Calculated properties

Compound & Space group & Theory & Result \\
\hline
trigonal O$_{12}$Rb$_2$TeW$_3$ & P31c, no. 159 & r²SCAN+rVV10 & density 6.26 g/cm^3; energy relative to competing phases -7 meV atom⁻¹; atomisation energy per atom 5.73 eV atom⁻¹ \\
Ca4Cu & C2/m & DFT (r2SCAN) & density 2.13 g/cm^3; energy relative to competing phases 48 meV atom⁻¹; atomisation energy per atom 2.45 eV atom⁻¹; total DOS at the Fermi energy 0.81 per eV per atom \\